At the HSE level, Al substituting for Fe in cubic BaFeO3 (Pm-3m) (1 in 7) shows an average DOS within approximately ±0.4 eV of the Fermi level of 0.156 states/eV per atom, a spin polarization near the Fermi level of 8.49 %, a total magnetization of the cell of 23 Bohr magnetons and a maximum local spin moment of 3.458 Bohr magnetons.

According to r²SCAN, Pt substituting for vanadium in scheelite-type scandium vanadate (1 in 4) has a c-axis length of 10.51 angstrom, a mean dopant–neighbour distance over the 4 closest atoms of 1.932 angstrom and a ΔV_atom/V_atom of 0.550 %.